Calculated properties

| formula | symmetry | case | functional | remark | average DOS within approximately ±0.2 eV of the Fermi level [states/eV per atom] |
|---|---|---|---|---|---|
| NiAl12 | Im-3 | (001) surface, 7.5 Å film | DFT (r2SCAN) | doubtful | 0.357 |